First-principles data

Q: What does MACE-MPA-0 (machine-learned potential) give for Ba2Ta15O32 in No. 148?
A: The isotropic shear modulus μ (Hill approximation) is 65.91 GPa, the Hill-averaged Young's modulus is 169.9 GPa, the c11 is 228.6 GPa, the c12 is 82.30 GPa, the c13 is 98.26 GPa and the c33 is 195.3 GPa.